Formula  System  Method  Remark  Result
SiH₂I₂ on the Si-terminated tetragonal MoSi₂(112) surface at an initial Br coverage of 6.5 atoms/nm²  simulation cell of 1.24 nm² in the surface plane  r2SCAN+rVV10//rev-vdW-DF2  the same calculation in rev-vdW-DF2 missed its lab check on clean surfaces; the surface itself rearranges; the layer has a lower arrangement that the search missed  adsorption energy (negative if bound) -0.50 eV; change in adsorption energy from the clean surface (positive if weaker) 0.14 eV
atomic I on PF₃-precovered Rh(111) (3.0 PF₃/nm²)  simulation cell of 1.01 nm² in the surface plane  RPBE//rev-vdW-DF2  the same calculation in rev-vdW-DF2 missed its lab check on clean surfaces  adsorption energy (negative if bound) -2.50 eV; change in adsorption energy from the clean surface (positive if weaker) 0.14 eV
HI adsorbed on Cl-precovered Ir(111) with 7.8 Cl atoms per nm²  simulation cell of 1.03 nm² in the surface plane  RPBE//rev-vdW-DF2  the same calculation in rev-vdW-DF2 missed its lab check on clean surfaces; the layer rearranges into a higher form than its reference, and a lower one may exist; the search may have missed a lower arrangement of the layer  adsorption energy (negative if bound) 0.60 eV
SiMe3(NMe2) adsorbed on chlorinated α-Al2O3(0001), with 5.1 terminal Cl and 5.1 bridging OH per nm²  adsorbed as the whole molecule, 0.73 per square nanometre  rev-vdW-DF2//r2SCAN+rVV10  not checked against measurements  adsorption energy (negative if bound) -0.30 eV
adsorbed ZrCl₄ on a GaN(0001) surface with H on 75% of the top Ga atoms  adsorbed as the whole molecule, 0.95 per square nanometre  ωB97M-V//r2SCAN+rVV10  not checked against measurements; the slab has an unscreened polarization field; a bond of the surface opens  adsorption energy (negative if bound) -2.25 eV
AlH₃ on Al/Ru-terminated RuAl(110)  -  RPBE//rev-vdW-DF2  the same calculation in rev-vdW-DF2 missed its lab check  adsorption energy (negative if bound) -3.39 eV; formation energy (against Al(s) and H2(g)) -2.09 eV
SiH₂I₂ adsorbed on Si-terminated RhSi(011) (MnP type, axes b < a < c) carrying 8.8 preadsorbed Cl per nm²  simulation cell of 1.58 nm² in the surface plane  optB88-vdW//rev-vdW-DF2  the same calculation in rev-vdW-DF2 missed its lab check on clean surfaces  adsorption energy (negative if bound) -0.53 eV
Zr(NEtMe)4 adsorbed on hydroxylated wurtzite ZnO(0001), with 5.6 bridging OH per nm²  adsorbed as the whole molecule, 0.69 per square nanometre  RPBE-D3//r2SCAN+rVV10  not checked against measurements; partly dissociated, with a bond stretched by over 18%; the slab has an unscreened polarization field; a bond of the surface opens  adsorption energy (negative if bound) -2.75 eV
CH3 adsorbed on Ru(0001) precovered with 2.9 PF3 per nm²  1.02 nm² cell  optB88-vdW//rev-vdW-DF2  the same calculation in rev-vdW-DF2 missed its lab check on clean surfaces  adsorption energy (negative if bound) -2.36 eV; change in adsorption energy from the clean surface (positive if weaker) -0.03 eV
SiMe3Cl adsorbed on hydroxylated monoclinic ZrO2(001), with 7.5 bridging OH per nm²  adsorbed as the whole molecule, 0.93 per square nanometre  RPBE-D3//r2SCAN+rVV10  not checked against measurements; at best metastable, as a reacted form is lower in r2SCAN+rVV10  adsorption energy (negative if bound) -0.56 eV
Ni(dmap)2 adsorbed on Ni/Si-terminated NiSi(111) precovered with 10.4 O per nm²  1.54 nm² cell, dmap: 1-dimethylamino-2-propoxide  rev-vdW-DF2  this method missed its lab check on clean surfaces; the surface itself rearranges; the layer rearranges into a lower form than its reference; an adsorbed state may be short-lived; the layer has a lower arrangement that the search missed; may include a further rebuilding of the surface  adsorption energy (negative if bound) -3.17 eV
MoO2Cl adsorbed on Si-terminated Mo3Si(110) precovered with 8.9 O per nm²  1.35 nm² cell  optB88-vdW//rev-vdW-DF2  the same calculation in rev-vdW-DF2 missed its lab check on clean surfaces; the surface itself rearranges; the layer rearranges into a higher form than its reference, and a lower one may exist; the layer has a lower arrangement that the search missed  adsorption energy (negative if bound) -4.41 eV; change in adsorption energy from the clean surface (positive if weaker) -0.15 eV